Calculated properties

Task: estimate the r2SCAN with HSE06 band edges result for Os/N-terminated diamond(100) (remark: this method failed its lab check).
Answer: electron barrier 2.84 eV and hole barrier 2.45 eV

Task: estimate the dielectric-dependent PBE0 result for a SiGe channel with an amorphous Ti0.8B0.2O1.63N0.18 dielectric (remark: a learned potential made the glass; this method failed its lab check).
Answer: computed insulator gap 4.223 eV